Calculated properties

2H-WSe2 in P6_3/mmc, F_Se by r2SCAN+rVV10 => unpaired electron number in the q = +1 state 0.0, unpaired electron number in the q = 0 state 1, unpaired electron number in the q = -1 state 0.0, μ_F in the PAW sphere at defect charge state q = 0 0.04 μ_B
bare Mo(110), reaction MoO2Cl2 → MoO2Cl* + Cl* at a full inhibitor layer of aniline (bound by aniline → C6H6N* + ½ H2; 2.6 per nm²), 1.54 nm² cell by rev-vdW-DF2//r2SCAN+rVV10 (remark: not checked against measurements) => energy of the adsorbed products relative to the separated reactants -0.27 eV
CH2CCHC adsorbed on Ru(10-15) by rev-vdW-DF2 => net QTAIM charge on the adsorbate -0.89 e, work function shift on adsorption at 1 adsorbate per 1.35 nm² -0.11 eV, top harmonic vibrational frequency of the adsorbed species 3104 1/cm
antiferrodistortive SrTiO3, Al_Ti, charge 0, spin 1/2, about C1 symmetry, nucleus: O with 2 Ti at 1.91 to 2.04 Å and 2 Sr at 2.65 to 2.73 Å, 2.72 Å from the atom with the most spin by hybrid DFT (HSE06) (remark: this charge is never the stable one; some of the distortion may be the host's own) => ¹⁷O principal hyperfine coupling constant (smallest in magnitude) 1.42 MHz, ¹⁷O A-tensor eigenvalue of intermediate magnitude 1.64 MHz, largest-magnitude principal value of the ¹⁷O hyperfine tensor -27.3 MHz, core correction A1c to the ¹⁷O Fermi-contact hyperfine coupling 8.31 MHz
tetragonal (P42/nmc) ZrO2:Gd with Gd at a cation-site fraction of 6.25% and compensating V_O at an O-site fraction of 1.56%, coherent with the (001) plane of the polar phase at +2% biaxial strain, in its own most stable orientation, one SQS supercell (Zr30Gd2O63) by DFT (LDA) (remark: not checked against measurements; the tetragonal cell is distorted, and is tetragonal only on average) => mean optical dielectric constant 5.30
the gas-phase ion-pair formation e⁻ + SbH2Me → SbH2⁻ + CH3⁺ + e⁻ by ωB97M-V//ωB97X-D3(BJ) (remark: not checked against measurements) => reaction threshold energy from thermochemistry at 0 K 10.80 eV
the gas-phase addition CrO2Cl2 + NH3 → CrO(NH2)(OH)Cl2 by transition-state theory with Eckart tunneling on PW6B95-D3(BJ)//ωB97X-D3(BJ) (remark: not checked against measurements; may be far slower at low pressure) => log₁₀[k∞(100 °C)/(cm³ molec⁻¹ s⁻¹)] -33.0, log₁₀[k∞(200 °C)/(cm³ molec⁻¹ s⁻¹)] -28.9, log₁₀[k∞(300 °C)/(cm³ molec⁻¹ s⁻¹)] -26.2, log₁₀[k∞(400 °C)/(cm³ molec⁻¹ s⁻¹)] -24.2
low-density a-InGaZnO4 (ρ = 5.53 g/cm³), O atom (bonded to 3 In and 1 Ga; 2.43 Å from the defect) at an O vacancy (charge 0; the missing O was bonded to 3 In and 1 Ga; nearest metals In at 1.5 Å, Ga at 1.8 Å, In at 2.6 Å, In at 2.7 Å and Ga at 3.2 Å) by LAK on r2SCAN geometries (remark: such values missed their lab check; a learned potential made the glass; includes a lasting rearrangement of the glass) => ¹⁷O quadrupolar coupling constant C_Q 2.24 MHz